{"compound": "SnTe2", "space_group": "P63mc, No. 186", "system": "sulfur incorporated on the tellurium sublattice (site 1 of 2), 1/16 substitution", "method": "DFT-HSE06", "near-Fermi-level density of states (DOS, window half-width ≈ 0.4 eV) [states/eV per atom]": 0.323}
{"compound": "Pt2NiCu5", "space_group": "Pmmm, No. 47", "system": "neutral copper vacancy defect (site 4 of 4), 32 atoms per supercell", "method": "DFT-r2SCAN", "near-Fermi-level density of states (DOS, window half-width ≈ 0.4 eV) [states/eV per atom]": 0.840}
{"compound": "ZrO", "space_group": "C2/m, No. 12", "method": "DFT-r2SCAN", "remark": "doubtful: the average over energy may be far from the value at the Fermi level itself, and can even change the other way", "near-Fermi-level density of states (DOS, window half-width ≈ 0.4 eV) [states/eV per atom]": 0.300}
{"compound": "WMo2VS8", "space_group": "P3m1, No. 156", "method": "DFT (LDA)", "near-Fermi-level density of states (DOS, window half-width ≈ 0.4 eV) [states/eV per atom]": 0.216, "spin polarisation of the electronic states near the Fermi level [%]": -3.71, "largest atomic spin magnetic moment [μ_B]": 0.338}